Simulation summary

r2SCAN+rVV10 run on KNaSr3Ir8Si8 (P4/nmm) finished: ρ_calc = 8.83 g/cm³, E_compound − E_competing phases = 19 meV per atom, cohesive energy = 5.91 eV atom⁻¹, N(EF) = 0.28 per eV per atom